First-principles data

BiAs in Pnma | DFT (r2SCAN) | bulk elastic modulus 31 GPa
trigonal MnV5Cl12 in No. 164 | r2SCAN+U+rVV10 | maximum on-site magnetic moment 4.47 μ_B | magnetization 0.00 T | energy gain of the FM state over the most stable alternative spin configuration -30 meV per magnetic atom
Ni2SiO4 spinel, temperature: 300, grain: 20 | hybrid DFT (HSE06) | relative contribution of four-phonon processes to the scattering of heat-carrying modes at room temperature, from the Boltzmann transport equation with HSE06 3.0 % | phonon mean free path at 50% cumulative lattice thermal conductivity at room temperature (BTE, HSE06) 115.3 nm
orthorhombic CdZn2MoN4 in No. 31 | DFT (r2SCAN) | magnetic moment per atom 0.00 μB/atom